the gas-phase reaction C6H5NH2 + SiCl(OSiH3)3 → HCl + Si(OSiH3)3(NHC6H5) (second reactant: a molecular model of a chloride; surface modeled: silica) was studied in ωB97M-V//ωB97X-D3(BJ) (remark: not checked against measurements), where its Gibbs energy of reaction at 200 °C and 1 bar equals 42.4 kJ/mol, its Gibbs energy of reaction at 300 °C and 1 bar equals 46.9 kJ/mol and its Gibbs energy of reaction at 400 °C and 1 bar equals 51.4 kJ/mol. Within ωB97M-V//ωB97X-D3(BJ), the gas-phase oxidative addition of HCl to IrCl(CO)2 to form IrHCl2(CO)2 (remark: this method missed its lab check on transition metals' reaction enthalpies) is found to have a Gibbs energy of reaction at 200 °C and 1 bar of -29.7 kJ/mol, a Gibbs energy of reaction at 300 °C and 1 bar of -15.0 kJ/mol and a Gibbs energy of reaction at 400 °C and 1 bar of -0.5 kJ/mol.